First-principles data

Crystal, System, Functional, Remark, ²⁹Si Fermi contact term [MHz], ²⁹Si anisotropic HFCC A_aniso (A∥ = A_iso + 2A_aniso) [MHz]
4H-silicon carbide, "B_{C}–Cl_{C} pair, 4H polytype, charge -1, spin 1/2, on the hexagonal site of C and the quasi-cubic site of C, about C1 symmetry, nucleus: Si with 3 C at 1.83 to 1.84 Å, 1 Cl at 2.45 Å and 3 Si at 2.64 to 2.65 Å, with the most spin", PBEsol on HSE06 geometries, the isotropic part lacks core polarization, -124, -37.7